{"compound": "isolated slab with 8 metal-atom layers built from bulk ferroelectric Pca21 HfO₂ in the (010) orientation", "system": "polar c axis, 2 O replaced with F (2 F per O) on each face of a 26 Å² surface cell", "method": "r2SCAN+rVV10", "remark": "not checked against measurements", "mean cation–anion bond length in cation layer 1 (numbered from the surface, average of the two faces) [Å]": 2.096, "mean cation–anion bond length in cation layer 2 (numbered from the surface, average of the two faces) [Å]": 2.129, "mean cation–anion bond length in cation layer 3 (numbered from the surface, average of the two faces) [Å]": 2.127, "mean cation–anion bond length in cation layer 4 (numbered from the surface, average of the two faces) [Å]": 2.129}
{"compound": "a free-standing (100) film of 2 cation layers cut from body-centred tetragonal (P42/mnm) GaN", "system": "indexed on a 5.5 × 5.5 × 3.2 Å cell, bare", "method": "r2SCAN+rVV10", "remark": "not checked against measurements", "mean cation–anion bond length in cation layer 1 (numbered from the surface, average of the two faces) [Å]": 1.868}
{"compound": "free-standing (100) film of 4 cation layers cut from body-centred tetragonal (P42/mnm) AlN", "system": "clean slab, indexed to a 5.3 × 5.3 × 3.1 Å bulk cell", "method": "r2SCAN+rVV10", "remark": "not checked against measurements", "mean cation–anion bond length in cation layer 1 (numbered from the surface, average of the two faces) [Å]": 1.830, "mean cation–anion bond length in cation layer 2 (numbered from the surface, average of the two faces) [Å]": 1.872}
{"compound": "isolated slab with 5 metal-atom layers built from bulk ferroelectric Pca21 Hf₀.₅Zr₀.₅O₂ in the (101) orientation", "system": "adsorbate-free, polar along c, Hf and Zr ordered in alternate layers", "method": "r2SCAN+rVV10", "remark": "not checked against measurements; it may have no barrier to the lower form; only metastable", "mean metal–ligand bond distance ⟨d⟩ in metal layer 1 numbered from the positive polar face [Å]": 2.065, "mean metal–ligand bond distance ⟨d⟩ in metal layer 2 numbered from the positive polar face [Å]": 2.124, "mean metal–ligand bond distance ⟨d⟩ in metal layer 3 numbered from the positive polar face [Å]": 2.149, "mean metal–ligand bond distance ⟨d⟩ in metal layer 4 numbered from the positive polar face [Å]": 2.105, "mean metal–ligand bond distance ⟨d⟩ in metal layer 5 numbered from the positive polar face [Å]": 2.056}
{"compound": "4-cation-layer α-Al₂O₃(0001) slab (corundum, R3̄c) in vacuum", "system": "clean slab, indexed to a 4.8 × 4.8 × 13.0 Å bulk cell", "method": "r2SCAN+rVV10", "remark": "not checked against measurements", "mean cation–anion bond length in cation layer 1 (numbered from the surface, average of the two faces) [Å]": 1.797, "mean cation–anion bond length in cation layer 2 (numbered from the surface, average of the two faces) [Å]": 1.905}
{"compound": "freestanding (1̄01)-oriented monoclinic ZrO₂ (P21/c) thin film with a thickness of 8 cation layers", "system": "2×1 lateral cell, bare surfaces", "method": "r2SCAN+rVV10", "remark": "not checked against measurements", "mean cation–anion bond length in cation layer 1 (numbered from the surface, average of the two faces) [Å]": 2.044, "mean cation–anion bond length in cation layer 2 (numbered from the surface, average of the two faces) [Å]": 2.140, "mean cation–anion bond length in cation layer 3 (numbered from the surface, average of the two faces) [Å]": 2.162, "mean cation–anion bond length in cation layer 4 (numbered from the surface, average of the two faces) [Å]": 2.141}
{"compound": "(100) slab in vacuum with 8 cation layers cleaved from bulk rock-salt MgO (space group Fm-3m)", "system": "2×2 cell, with 1 × (O replaced by 2 F) on each face per 35 Å² cell", "method": "r2SCAN+rVV10", "remark": "not checked against measurements", "mean cation–anion bond length in cation layer 1 (numbered from the surface, average of the two faces) [Å]": 2.095, "mean cation–anion bond length in cation layer 2 (numbered from the surface, average of the two faces) [Å]": 2.088, "mean cation–anion bond length in cation layer 3 (numbered from the surface, average of the two faces) [Å]": 2.096, "mean cation–anion bond length in cation layer 4 (numbered from the surface, average of the two faces) [Å]": 2.094}
{"compound": "6-cation-layer brookite TiO₂(001) slab in vacuum", "system": "Miller indices referred to a 9.2 × 5.4 × 5.1 Å cell, 7 H₂O adsorbed per 50 Å² surface cell on each side", "method": "r2SCAN+rVV10", "remark": "not checked against measurements", "mean cation–anion bond length in cation layer 1 (numbered from the surface, average of the two faces) [Å]": 1.937, "mean cation–anion bond length in cation layer 2 (numbered from the surface, average of the two faces) [Å]": 1.945, "mean cation–anion bond length in cation layer 3 (numbered from the surface, average of the two faces) [Å]": 1.942}